{"formula": "gaseous Sc(OH)3", "case": "name: trihydroxoscandium", "xc": "r²SCAN-D4//ωB97X-D3(BJ)", "remark": "not checked against measurements", "vertical ionization energy [eV]": 9.85, "adiabatic ionization energy [eV]": 9.66, "adiabatic electron affinity [eV]": 0.35, "anion vertical detachment energy [eV]": 0.58}
{"formula": "gaseous La(tBu)Cl2", "case": "name: (tert-butyl)dichlorolanthanum", "xc": "r²SCAN-D4//ωB97X-D3(BJ)", "remark": "not checked against measurements", "vertical ionization energy [eV]": 7.52, "adiabatic ionization energy (the cation is rearranged) [eV]": 6.70, "vertical electron affinity [eV]": 1.00, "adiabatic electron affinity [eV]": 1.10, "anion vertical detachment energy [eV]": 1.16}
{"formula": "gaseous AuI", "case": "name: gold monoiodide", "xc": "PBE0-D3(BJ)//ωB97X-D3(BJ)", "remark": "not checked against measurements; includes a large, rough spin-orbit shift", "vertical ionization energy [eV]": 9.01, "adiabatic ionization energy [eV]": 9.01}
{"formula": "gaseous TiOCl2", "case": "name: dichlorooxotitanium", "xc": "B2GP-PLYP-D3(BJ)//ωB97X-D3(BJ)", "remark": "not checked against measurements", "vertical ionization energy [eV]": 12.29, "adiabatic ionization energy [eV]": 11.04, "vertical electron affinity [eV]": 1.97, "adiabatic electron affinity [eV]": 2.30, "anion vertical detachment energy [eV]": 2.48}
{"formula": "gaseous SiH2(OH2)", "case": "name: aquadihydridosilicon", "xc": "B2GP-PLYP-D3(BJ)//ωB97X-D3(BJ)", "remark": "not checked against measurements", "vertical ionization energy [eV]": 7.99, "adiabatic ionization energy [eV]": 7.20, "adiabatic electron affinity (the anion is in loosely held pieces) [eV]": 0.91, "anion vertical detachment energy (the anion is in loosely held pieces) [eV]": 1.47}
{"formula": "gaseous SiMe3(OH)", "case": "name: hydroxytrimethylsilane", "xc": "r²SCAN-D4//ωB97X-D3(BJ)", "remark": "not checked against measurements", "vertical ionization energy [eV]": 9.73, "adiabatic ionization energy [eV]": 9.07}
{"formula": "gaseous SeO2", "case": "name: selenium dioxide", "xc": "r²SCAN-D4//ωB97X-D3(BJ)", "remark": "this method's mean absolute error is over its lab check's limit", "vertical ionization energy [eV]": 11.63, "adiabatic electron affinity [eV]": 1.93}
{"formula": "gaseous MoCp2H", "case": "name: bis(cyclopentadienyl)hydridomolybdenum", "xc": "PBE0-D3(BJ)//ωB97X-D3(BJ)", "remark": "not checked against measurements", "vertical ionization energy [eV]": 6.12, "adiabatic ionization energy [eV]": 5.99, "vertical electron affinity [eV]": 0.42, "adiabatic electron affinity [eV]": 0.57, "anion vertical detachment energy [eV]": 0.61}